[HSE06-D3//r2SCAN+rVV10] MoO2Cl2 on the fully Ge–H terminated Ge(110) surface, 0.74 intact molecules per nm² (remark: not checked against measurements): ΔE_ads (negative means binding) = -0.53 eV
[ωB97M-V//r2SCAN+rVV10] SiMe3Cl adsorbed on fluorinated bixbyite Y2O3(111), with 9.3 F per nm², 0.52 intact molecules per nm² (remark: not checked against measurements; one of several forms of this termination; at best metastable, as a reacted form is lower in r2SCAN+rVV10): ΔE_ads (negative means binding) = -0.64 eV
[RPBE//rev-vdW-DF2] Al(CH3)ClI on the Al/Cu-terminated η2-CuAl(001) surface, with a the longest and b the shortest cell axis (remark: the same calculation in rev-vdW-DF2 missed its lab check): binding energy to the surface (negative if bound) = -1.27 eV, ΔEf (vs. Al(s), CH4(g), HCl(g), HI(g), H2(g)) = -2.59 eV
[r2SCAN+rVV10] Pt(MeCp)Me3 adsorbed on bare wurtzite ZnO(10-10), coverage 0.75 per nm², intact (remark: not checked against measurements; partly dissociated, with a bond stretched by over 18%): ΔE_ads (negative means binding) = -1.47 eV